Simulation summary

| crystal | system | method | remark | out-of-plane IR intensity per cell [km/mol] |
|---|---|---|---|---|
| SiO2(101) (α-cristobalite, 4.9 single silanols/nm²) | band of the symmetric O-C stretch of CH bonded to two O (mixed with the bend of CH bonded to two O; one mode per cell) at the reacting site after the step O-HfCl3* + HCOOH → O-HfCl2(O2CH)* + HCl (earlier: HfCl4 binds at O-H and loses Cl as HCl), computational cell 1.6 nm² in area | r2SCAN+rVV10 | not checked against measurements; the product may have lower forms | 13 |